First-principles data

InGaZnO4 (amorphous, low density, 4.75 g/cm³), O atom (neighbours Zn at 1.87 Å (which has 3 O), In at 2.09 Å (5 O), In at 2.10 Å (5 O)), quenched structure 4, no defects, broadening of 1 eV, energy axis shifted so the ZnO peak matches experiment / r2SCAN with half a core hole (remark: such values missed their lab check; a learned potential made the glass) / oxygen K-edge XAS onset (0.25 Mb cross-section threshold): 531.06 eV / normalized first moment of the O K-edge XAS spectrum over 528–548 eV: 538.56 eV / energy position of peak 1 of 5 in the O K-edge X-ray absorption near-edge structure: 532.4 eV / energy of the 2nd of 5 maxima in the oxygen K-edge X-ray absorption spectrum: 534.1 eV / energy of the 3rd of 5 absorption maxima at the oxygen K edge: 536.3 eV / X-ray absorption peak energy Ep (O K edge, 4th of 5 peaks): 539.2 eV